Calculated properties

spinel nickel germanate, temperature: 300, mass of: O, mass: 27.0 by Boltzmann equation in r²SCAN+U, with O's mass set to 27 (remark: without scattering by spins) → b-axis κL at 300 K (r2SCAN+U, phonon BTE, one element's mass altered) 29.62 W/(m K), phonon thermal conductivity in the c direction at 300 K from the BTE with r2SCAN+U force constants and an artificial mass for one element 29.62 W/(m K)
orthorhombic silicon diarsenide [Pbam] by r²SCAN+rVV10 → shear modulus of elasticity 18 GPa, Young modulus 43 GPa